Calculated properties

At the LAK on r2SCAN geometries level, an O atom (bonded to 2 Ga and 2 Zn; 3.49 Å from the defect) at an O vacancy (charge +2; the missing O was bonded to 4 Zn; nearest metals Zn at 1.9 Å, Zn at 2.1 Å, Zn at 2.4 Å, Zn at 3.0 Å and Zn at 3.3 Å) in Ga-Zn-O in the amorphous phase (Ga:Zn at. ratio 1:2) (remark: such values missed their lab check; a learned potential made the glass) shows a quadrupole coupling C_Q of ¹⁷O of -3.34 MHz.

According to DFT-LDA, Al-doped polar orthorhombic Hf0.75Zr0.25O2 (Pca2₁) with Al on 6.25% of cation sites and charge-compensating vacancies on 1.56% of O sites (zero external stress, single Hf23Zr7Al2O63 SQS cell, lowest-lying free (unconstrained) switching path found, 32-f.u. cell) (remark: not checked against measurements) has a switching barrier of 31.8 meV per formula unit.

According to hybrid DFT (HSE06), interstitial H near the interfaces of HfO2 over SiO2 on Si(001) (depth 1.3 Å into a-HfO2 from the second SiO2–HfO2 interface (interface 3), q = +1: 1 O neighbours, q = -1: 2 Hf neighbours) (remark: one site in one model; includes a wider rearrangement of the stack; not converged with the cell's size; this method missed its lab check) has a transition level above valence band of Si (+1/-1) of 0.40 eV, a transition level below conduction band of Si (+1/-1) of 0.73 eV, a transition level above valence band of amorphous HfO2 (+1/-1) of 3.62 eV, a transition level below conduction band of amorphous HfO2 (+1/-1) of 1.94 eV, a transition level above valence band of amorphous SiO2 (+1/-1) of 4.26 eV and a transition level below conduction band of amorphous SiO2 (+1/-1) of 3.22 eV.

According to RPBE, the bcc Mo Σ19 (116)[1-10] symmetric tilt grain boundary containing Zr (0.61 nm² per solute atom) (remark: only its sign in r2SCAN was checked against measurements) has a Rice-Wang change in the work of separation per solute atom (negative if embrittling) (solute left where the cleavage finds it) of 0.71 eV.

At the hybrid DFT (HSE06) level, a complex of a C vacancy and Ge replacing Si in 4H-SiC [P63mc] (hexagonal Si site plus cubic (k) C site, M(q = +1) = 1 μ_B, M(q = 0) = 0 μ_B) (remark: such energies were too low in their lab check) shows a vertical emission energy if radiative (electron capture at charge +1) of 0.78 eV, a vertical photoionization energy (electron release from charge 0) of 2.10 eV, a vertical emission energy if radiative (hole capture at charge 0) of 1.04 eV and a vertical photoionization energy (hole release from charge +1) of 2.36 eV.

According to hybrid DFT (HSE06), oxygen vacancy near the interface of (0001)-oriented GaN with HfO2 (1.5 Å inside the a-HfO2 layer, measured from interface 2 with the N-face (000-1) of GaN, site bonded to 3 Hf atoms) (remark: one site in one model; the glass itself may hold the carrier; a nearby site is lower; a lower state of another sort isn't counted; the defect moves or rebonds away from this site; a lower structure may be missing; this method missed its lab check) has a transition level above valence band of GaN (+2/+1) of 0.29 eV, a transition level below conduction band of GaN (+2/+1) of 2.92 eV, a transition level above valence band of amorphous HfO2 (+2/+1) of 1.05 eV and a transition level below conduction band of amorphous HfO2 (+2/+1) of 4.50 eV.

At the CCSD(T)//ωB97X-D3(BJ) level, the vapor-phase ligand metathesis of AlH(C2H5)2 with SiH4 giving AlH2(C2H5) and SiH3CH2CH3 (remark: not checked against measurements) shows a reaction enthalpy at 298 K of -2.7 kJ/mol.

According to r2SCAN on r2SCAN+rVV10 geometries, a surface Hf atom (bonded to H and 6 O; 0.9 Å below the adsorbate-free surface's top heavy atom) beside intact adsorbed SiH(NMe2)3 on clean m-HfO2(-111) (surface coverage 0.76 nm⁻²) has a Bader charge of Hf (ground state) of 2.58 e and a Bader charge of Hf (with the core hole, counting its charge) of 2.71 e.

According to HSE06+D3(BJ), interstitial H near the interface of amorphous HfO2 on monolayer MoS2 (0.4 Å into the monolayer MoS2 from interface 2, bonded to 1 O at charge +1, bonded to 1 Hf at charge -1) (remark: one site in one model) has a net spin moment (charge state -1) of 0.00 μB, a length of the H atom's shortest bond, to Hf (charge state -1) of 1.926 Å and an intrinsic atomic orbital (IAO) charge of the H atom (charge state -1) of -0.36 e.

At the PBEsol ΔSCF on r2SCAN geometries level, Re replacing Ga in zincblende GaAs [F-43m] (charge 0, atom: Ga with 4 As at 2.45 to 2.48 Å, 4.0 Å from the defect) (remark: such values missed their lab check, which had only other elements; one k-point can split like atoms by about 0.3 eV) shows a core-level Ga 2p binding-energy shift (relative to the perfect crystal) of -0.13 eV.

According to r2SCAN molecular dynamics, one impact of a neutral 25 eV Kr atom on clean Si(100)-p(2×2) asymmetric-dimer surface after addition of 10.2 Cl/nm² (normal incidence, b = 1.55 Å and 1.81 Å to Cl atoms at 0.7 Å and 1.9 Å below the top respectively, T_s = 0 K, depth counted from the highest atom of the host, positive below) (remark: one trajectory, not a mean) has a kinetic energy of the projectile (at 1.3 fs) of 25.03 eV, a kinetic energy of the projectile (at 9.8 fs) of 24.97 eV, a kinetic energy of the projectile (at 18.4 fs) of 24.42 eV, a kinetic energy of the projectile (at 27.2 fs) of 22.11 eV, a kinetic energy of the projectile (at 34.7 fs) of 18.72 eV and a kinetic energy of the projectile (at 36.7 fs) of 17.93 eV.

At the PBEsol + non-self-consistent spin-orbit coupling on rescaled r2SCAN geometries level, a free-standing 0.43 nm thick (11-20) film of Al3Ir [P63/mmc] (2 atomic layers, 300 K, current along [1-100]) (remark: not checked against measurements) shows a ballistic conductance per width of 2.38 G₀/nm, a ballistic conductance per cross-sectional area of 0.432 ×10¹⁵ S/m², a ratio to the bulk's ballistic conductance per area of 1.66 and a ratio to the bulk's conductivity (at the same constant relaxation time) of 1.01.

At the RPBE level, nickel atom replacing aluminum at the Σ3 [1-10](112) symmetric tilt grain boundary in RhAl of CsCl type (0.87 nm² per solute atom) (remark: not checked against measurements) shows a Rice-Wang change in the work of separation per solute atom (negative if embrittling) (solute at its most stable site on either fracture surface) of 0.69 eV.

According to transition-state theory on HSE06-D3(BJ)//r2SCAN+rVV10, the etch step (*O)2SiF2 + F(g) → (*O)SiF3 + *O• (F• breaking the Si-O back bond, from the Si side; once the site has reacted with 1 HF) on α-cristobalite SiO2(101) with 4.9 F atoms per nm² (A = 1.63 nm² per surface cell) (remark: this method missed its lab check on barriers; a barrierless path may exist; a structure isn't fully relaxed; semilocal DFT tends to lower or remove radicals' barriers) has a log10 of the rate of crossing the barrier in s⁻¹ (from the gas at 1 Torr, per free site, 25 °C) of 3.8, a log10 of the rate of crossing the barrier in s⁻¹ (from the gas at 1 Torr, per free site, 250 °C) of 3.9 and a log10 of the rate of crossing the barrier in s⁻¹ (from the gas at 1 Torr, per free site, 600 °C) of 4.0.

According to RPBE ΔSCF on r2SCAN+rVV10 geometries, a C atom (in C7H9Ru; bonded to 3 H and C) of the adsorbed product of the step Ru(EtCp)2 → Ru(EtCp)* + EtCp* on 0.25 ML O(fcc)/Ir(111)-(2×2) (surface coverage 0.98 nm⁻²) (remark: its lab check passed, but had no case like this; the product may have lower forms) has a core-level C 1s binding energy (from the Fermi level, calibrated to one measured line) of 284.75 eV.

According to DFT (r2SCAN), Si replacing vanadium in hexagonal VN [P-6m2] (remark: not checked against measurements) has a solution energy (against bulk Si and bulk V) of 4.03 eV.

According to hybrid DFT (HSE06), N on O's site next to a vacancy of Y in cubic Y2O3 [Ia-3] (charge +1, spin 1/2, on the Y site with 6 O at a mean 2.28 Å, about C1 symmetry, nucleus: N with 2 O at 1.36 Å and 2 Y at 2.87 to 2.94 Å, part of the defect and with the most spin) has a principal ¹⁴N hyperfine value (smallest in size) of 3.16 MHz, a principal ¹⁴N hyperfine value (middle in size) of 4.93 MHz, a principal ¹⁴N hyperfine value (largest in size) of 122 MHz and a core-polarization part of the isotropic ¹⁴N hyperfine coupling of -38.3 MHz.

According to HSE06 (relaxed in HSE06), the F_O defect in a-In-Zn-O (In/Zn = 1/5) (remark: a learned potential made the glass; not checked against measurements; a lower hop is often missed; one hop doesn't show how mobile it is; the sites that gave a value needn't be typical) has a standard deviation over sites of the lowest single-hop barrier (charge +1, F moves to another place) of 0.42 eV.

At the binary-encounter-Bethe (BEB) theory on G0W0 levels//ωB97X-D3(BJ) level, gaseous HNiPr2 (name: diisopropylamine) (remark: not checked against measurements) shows an electron energy at the peak of the ionization cross section of 74 eV.

At the B3LYP-D4/C-PCM level, the third transition state in the aqueous cleavage of the Si-Si bond of SiF-Si across the dimer of a nine-atom cage cut from Si(100) and capped with H (a cluster model of silicon) by water (3 further explicit waters, in pure water, associative path; at this point: 2 H transfers) shows a Si-Si distance (bond to the leaving group) of 3.941 Å and a magnitude of the imaginary frequency of 966 cm-1.

According to ωB97X-D3(BJ), the product complex of the gas-phase silylation Pt(acac)2 + SiHCl3 → Pt(SiCl3)(acac) + Hacac (singlet; Hacac: acetylacetone (enol), acac: acetylacetonate) has an entropy at 298 K and 1 bar relative to the separated reactants of -151.0 J/(mol K) and a total Hirshfeld charge on the first reactant's atoms of 0.13 e.

According to r2SCAN ΔSCF on HSE06 geometries, an O atom (bonded to 3 Hf at 2.03 to 2.28 Å; 2.4 Å from the defect's centre; 2.8 Å into the amorphous HfO2 from the interface) at an O vacancy (charge 0; 2.7 Å into the amorphous HfO2 from the interface) in a stack of HfO2-covered Si(001) (remark: atoms' shifts narrowly missed their lab check; one small model of the interface) has a core-level O 1s binding-energy shift (relative to the same atom without the defect) of 0.10 eV.

At the DFT (r2SCAN) level, interstitial Ti in amorphous HfAl2O5 (charge +2, Fermi level at the gap centre, ⟨lowest-energy site⟩ averaged over the simulation cells) (remark: not checked against measurements; a learned potential made the glass; the glass settled further in some cells) shows a solution energy (against bulk Ti) of -1.38 eV and a solution energy (against a free Ti atom) of -6.02 eV.

According to harmonic transition-state theory on rev-vdW-DF2, the reaction Cu(cod)* → Cu(cyclo[CCH2CH2CHCHCH2CH2CH])* + H* on Al/Cu-terminated θ-CuAl2(101) (cod: 1,5-cyclooctadiene) (remark: this method missed its lab check on barriers) has a log10 of the forward rate constant in s⁻¹ (200 °C) of 2.3, a log10 of the forward rate constant in s⁻¹ (300 °C) of 4.1, a log10 of the forward rate constant in s⁻¹ (400 °C) of 5.4 and a log10 of the backward rate constant in s⁻¹ (300 °C, per site at unit coverages) of 4.1.

At the DFT (r2SCAN) level, an In atom (bonded to 5 O; 2.61 Å from the defect) at an O vacancy holding two H (charge +2; as one H on metal and a hydroxyl; the missing O was bonded to 3 In and 1 Zn; nearest metals In at 2.1 Å, In at 2.2 Å, Zn at 2.7 Å, In at 2.7 Å and Zn at 2.9 Å) in amorphous 3:1:1 indium-gallium-zinc oxide (remark: not checked against measurements; a learned potential made the glass; without the cell's charged background, about 0.2 eV higher per unit of positive charge; with the core hole its sign may differ) shows an initial-state In 1s binding-energy shift (relative to its element's mean in the defect-free film) of 0.32 eV and an initial-state In 1s binding-energy shift (relative to the same atom without the defect) of 0.01 eV.

At the HSE06 ΔSCF on r2SCAN geometries level, a complex of Zr replacing Al and Zn replacing Al in α-Al2O3 (charge 0, atom: O with 2 Al at 1.84 Å, 1 Zr at 2.07 Å and 1 Zn at 2.30 Å, 2.1 Å from the defect) (remark: such values missed their lab check) shows a core-level O 1s binding-energy shift (relative to the perfect crystal) of -0.43 eV.

According to optB88-vdW on rev-vdW-DF2 geometries, an ordered monolayer of the phosphonic acid C8H19O3P (R-PO(OH)2 → RPO3H* + ½ H2, R = octyl) on bare Rh(111) surface (coverage 4.02 molecules nm⁻², 1 per surface cell) (remark: not checked against measurements) has a reaction energy per molecule (from the uncoated surface and the gas, negative if favourable) of -2.47 eV.

According to DFT (r2SCAN), an O atom (bonded to 3 In and 1 Zn; 2.87 Å from the defect) (the higher in shift of 2 such) at interstitial H (charge -1; as H on metal; nearest metals In at 1.8 Å, In at 2.0 Å, Zn at 2.9 Å, Zn at 3.1 Å and In at 3.4 Å) in In-Zn-O in the amorphous phase (In:Zn at. ratio 2:1) (remark: not checked against measurements; a learned potential made the glass; usually not the lowest form at this charge; without the cell's charged background, about 0.2 eV higher per unit of positive charge; with the core hole its sign may differ) has an initial-state O 1s binding-energy shift (relative to its element's mean in the defect-free film) of 0.24 eV and an initial-state O 1s binding-energy shift (relative to the same atom without the defect) of 0.14 eV.

According to optB88-vdW//rev-vdW-DF2, the reaction SiH3Cl* → SiH3* + Cl* on Si-terminated Mo3Si(110) precovered with 5.9 I per nm² (1.35 nm² cell) (remark: the same calculation in rev-vdW-DF2 missed its lab check on clean surfaces' barriers) has an activation barrier from the adsorbed reactant of 1.49 eV and an energy of the transition state relative to the gas-phase reactant of 1.19 eV.

According to RPBE ΔSCF on r2SCAN+rVV10 geometries, a Co atom (in C11H10Co2O5; bonded to 4 C, and to 2 Pt of the surface) of the adsorbed product of the step CCTBA → CO* + C11H10Co2O5* (CCTBA dissociates at its Co-C bond) on clean Pt(111) surface (surface coverage 0.94 nm⁻²) (remark: not checked against measurements; the program warned about the relaxation's electronic state; the product may have lower forms; less sure for a transition metal in a compound) has a core-level Co 2p3/2 binding-energy shift (relative to Co bonded to 5 C and Co in gaseous CCTBA, after adding the adsorbate-free surface's work function) of -2.29 eV.

At the rev-vdW-DF2 level, Ru(Me-amd)2(CO)2 adsorbed on Ru(10-15) precovered with 5.9 CH3 per nm² (1.69 nm² cell, Me-amd: N,N'-dimethylacetamidinate) (remark: the layer rearranges into a higher form than its reference, and a lower one may exist; the search may have missed a lower arrangement of the layer) shows a net Bader charge on the adsorbate of -1.24 e, a work function change on adsorption of -0.11 eV and a highest harmonic wavenumber of the adsorbate of 3087 cm-1.

At the DFT (r2SCAN) level, diamond:Ga (Fd-3m host, 0.781% Ga occupancy of the C sites, 1.4×10²¹ dopants per cm³) (regularly spaced neutral dopants, constrained to the pristine r2SCAN cell, no SO coupling) (remark: not checked against measurements; its carriers are neither clearly free nor bound; the valence band edge is ill-defined) shows a theoretical mean energy of the majority-spin impurity band in the gap (above the valence band edge) of 0.19 eV, a theoretical bottom of the majority-spin impurity band in the gap (above the valence band edge) of -0.01 eV, a theoretical top of the majority-spin impurity band in the gap (above the valence band edge) of 0.48 eV, a filling of the majority-spin impurity band in the gap of 91 %, a share on Ga of the majority-spin impurity band in the gap of 19 % and a share on Ga's neighbors of the majority-spin impurity band in the gap of 27 %.